Calculated properties

r2SCAN predicts that AcGaO3 (space group R-3c) has a formation enthalpy of -3.0 eV/atom.
scattering in proportion to the density of states in r2SCAN with spin-orbit coupling predicts that KCuTe (space group P63/mmc) (temperature: 600, doping: 20) has a Seebeck coefficient at 600 K and an electron concentration of 10²⁰ cm⁻³ with a scattering rate proportional to the density of states of 5 μV/K and a thermoelectric power for 10²⁰ holes/cm³ at 600 K in the DOS scattering model of 70 μV/K.
r2SCAN predicts that SrSnP (space group P4/nmm) has a planar-surface αs of 56 %, a negative of the ratio of the real to the imaginary part of the permittivity at 532 nm of 0.00, an optical reflectance for 532 nm light of 39 %, a luminous transmittance in daylight (10 nm film) of 43 %, a difference in %R between polarizations (λ = 532 nm) of 9 points and an intermediate-to-maximum principal plasma frequency ratio of 1.
derived from a calculation of effective masses (r2SCAN on HSE06+D3's structure, without spin-orbit coupling) gives Sn2SeBr2 (space group R-3m) a r2SCAN-calculated average conduction-band effective mass parallel to the layers of 0.23 m_e.
r2SCAN+rVV10 predicts that Ba2AgF7 (space group C2/m) has a net spin moment of 0.0 μ_B/atom.
PBEsol predicts that Li2CuSi (space group F-43m) has a net spin moment of 0.0 μ_B/atom.
r2SCAN gives LiRh2Si2 (space group I4/mmm) a highest zone-centre vibrational wavenumber excluding the longitudinal-optical (LO) shift of 487 1/cm, a frequency of the lowest-lying optical mode of 177 1/cm and a root mean square phonon frequency ω_rms of 272 1/cm.
r2SCAN predicts that Lu2B2N (space group R-3m) has an energy width ΔE of the transparent range above the lowest plasmon resonance of 0.00 eV, a width of the hyperbolic energy window of 0.15 eV, a CIELAB chroma C*ab of 6, a lightness L* of 68, an a* of 0.00 and a CIE 1976 colour parameter b* of 6.
r2SCAN+rVV10 predicts that KPt2S3 (space group R-3m) has a formation enthalpy of -0.8 eV/atom.
DD-r2SCANH with spin-orbit coupling gives Cs2PbI2Cl2 (space group I4/mmm) a calculated E_gap of 3.3 eV. When it is measured, the optical gap is 3.01 eV (diffuse reflectance).
r2SCAN predicts that Cs2Al2As2O7 (space group Imm2) has a high-frequency dielectric constant of 2.79, a frequency of the lowest Γ-point optical mode of 21 1/cm, a max. Gamma-point phonon frequency (incl. LO/TO splitting) of 965 1/cm and an average frequency of the IR-active modes of 63 1/cm.
r2SCAN gives Pb2(BO3)F (space group Cm) (remark: without LO-TO splitting) an ω_max(Γ) of 1255 1/cm.
HSE06 gives CsBeI3 (space group R3m) a calculated E_gap of 4.2 eV.
r2SCAN predicts that Cr3AlSi5 (space group C2) has a formation enthalpy of -0.2 eV/atom.
HSE06 predicts that cadmium(II) telluride (CdTe) (space group P6422) has a calculated Eg (direct) of 1.08 eV. In experiments on CdTe (β, F-43m), the band gap is 1.44 eV (300 K).
HSE06 predicts that rhombohedral Ba2BiSbO6 has a calculated E_gap of 2.9 eV.
HSE06 predicts that Li2Zn4O5 (space group I-4) has a calculated Eg (direct) of 3.24 eV, a calculated density of 4.91 g/cm^3 and an E_hull (compound itself excluded from the hull) of 33 meV per atom.
HSE06 predicts that Li2CoRhS4 (space group P-3m1) has a calculated E_gap of 1.7 eV.
r2SCAN gives dilead silicate (Pb2SiO4) (space group R3) a net spin moment of 0.0 μ_B/atom.
the Bethe-Salpeter equation (on r2SCAN's bands) gives scandium oxide bromide (ScOBr) (space group Pmmn) a BSE binding energy of the lowest singlet exciton of 0.730 eV, an E(first bright exciton) − E(S1) of 4 meV, a total oscillator strength of the lowest bright exciton of 2.45 per nm³ and an energy of the lowest singlet exciton relative to the lowest triplet of 95.1 meV.
PBE gives Na4AuPbSb (space group R3m) a calculated E_gap of 0.0 eV.
r2SCAN gives Mg2RhH7 (space group R-3m) an average volume per atom of 10 Å^3/atom.
rev-vdW-DF2 gives antifluorite sodium monoxide a calculated density of 2.41 g/cm^3 and an E_hull (compound itself excluded from the hull) of -363 meV per atom. When Na2O (Fm-3m) is measured, the density is 2.395 g/cm³.
r2SCAN+rVV10 predicts that Ca2Pd2In (space group C2/c) has a formation enthalpy of -0.7 eV/atom.